Simulation summary

Compound	Space group	Case	Method	Theoretical bandgap energy [eV]	experiment
tetragonal BrCl5Cs2Mn	I4mm	spins 120° spiral	DFT (PBEsol)	1.3	-
cubic KO3Ta	Pm-3m	-	B3LYP	3.9	band gap 3.5 eV (perovskite)
rhombohedral KLuO2	R-3m	-	DFT (PBEsol)	3.6	-
tetragonal Pb3SeTe2	I4/mmm	at 3 GPa	HSE06 hybrid DFT	0.7	-